intermetallic NiV (#221) | vdW-DF2 | volume per atom: 13.1 A^3/atom
HgMn3S2Te2 (#160) | DFT-r2SCAN (remark: not the ground state) | magnetic moment per atom: 1.88 μB per atom
WSe3 (tungsten triselenide) (#221), +2.4% isotropic strain within the (001) plane | GFN1-xTB (tight binding) | lowest q = 0 optical phonon frequency ν_opt (minus sign if imaginary): -76.15 cm⁻¹
LaCeIr2Ga6 (Amm2) | LAK (remark: doubtful: it includes the strain energy of another functional's geometry) | enthalpy of formation: -0.74 eV/atom